gaseous Y(hmds)(C5Me5)2, from the crystal with space group P-3, 6 formula units per primitive cell, hypothetical packing copied from the La analogue by rev-vdW-DF2 -> dipole moment μ 2.15 D, mean r(Y–N) 2.267 angstrom, mean r(Y–C) 2.687 angstrom
gaseous Dy(C17H29)2(BH4) (C17H29 has SMILES CC(C)(C)c1cc(C(C)(C)C)[c-](C(C)(C)C)c1), from the crystal with space group C2/c, 2 formula units per primitive cell by rev-vdW-DF2 -> dipole moment μ 3.82 D, mean r(Dy–C) 2.676 angstrom, mean r(Dy–B) 2.672 angstrom
gaseous TaCl2I3 by ωB97X-D3(BJ) -> dipole moment μ 0.02 D
gaseous W((CH3)3CNH)((CH3)3CN)(N(CH3)2)2(CH3O) by ωB97X-D3(BJ) -> dipole moment μ 2.05 D
gaseous Pt(MeCp)Me2(NH2), name: amidodimethyl(methylcyclopentadienyl)platinum by ωB97M-V without VV10//ωB97X-D3(BJ) -> μ 1.71 D
gaseous Cr(C9H21OSi)4 (C9H21OSi has SMILES CC(C)(C)[Si](C)([O-])C(C)(C)C), from the crystal with space group C2/c, 2 formula units per primitive cell, an ordered model of a disordered crystal by rev-vdW-DF2 -> dipole moment μ 0.33 D, mean r(Cr–O) 1.773 angstrom
gaseous Co(NH2)(iPr-amd), name: amido(N,N'-diisopropylacetamidinato)cobalt by ωB97M-V without VV10//ωB97X-D3(BJ) -> μ 2.66 D
gaseous Rh(iPr-amd)(C2H4), name: (N,N'-diisopropylacetamidinato)(ethylene)rhodium by ωB97M-V without VV10//ωB97X-D3(BJ) -> μ 2.34 D